Computed values

compound & space group & system & method & remark & result \\
\hline
N2OZr2(110) surface & C2/m, no. 12 & 11.7 Å thick & hybrid DFT (HSE06) & - & E_surf 1.98 J m-2 \\
NbNiRh(010) surface & Amm2, no. 38 & 7.2 Å thick & DFT (PBEsol) & - & electronic density of states near the Fermi level (within about 0.2 eV) 0.992 states/eV per atom \\
MnCo4In & F-43m & neutral Co-on-Mn antisite, 24-atom cell & DFT (r2SCAN) & - & mean radial displacement of the defect's first coordination shell (positive outward) -0.011 Å; greatest distance moved by any host atom 0.025 Å \\
F6RaW & R-3m, no. 166 & - & DFT (PBEsol) & doubtful: it relaxed to a cell whose proportions differ from the given one's by over 8% & electronic density of states near the Fermi level (within about 0.4 eV) 1.048 states/eV per atom \\
Nb8V & I4/mmm & - & SevenNet-0 (machine-learned potential) & - & Hill shear modulus 12.59 GPa; polycrystalline Young's modulus (Hill) 36.90 GPa; single-crystal elastic constant C11 208.1 GPa; single-crystal elastic constant C12 155.2 GPa; single-crystal elastic constant C13 158.6 GPa; single-crystal elastic constant C33 217.4 GPa \\
BiPt2Sn(001) surface & Pmmn, no. 59 & 14.8 Å thick & DFT (PBEsol) & - & E_vac − EF 4.22 eV \\
Ba2GaPd4Sb3 & P-4m2, no. 115 & neutral Ga_Sb (4-fold site), supercell size: 30 atoms & DFT (PBEsol) & - & electronic density of states near the Fermi level (within about 0.4 eV) 0.554 states/eV per atom \\
CuPY & I41md, no. 109 & - & hybrid DFT (HSE06) & doubtful: it includes the strain energy of another functional's geometry & heat of formation -1.14 eV/atom \\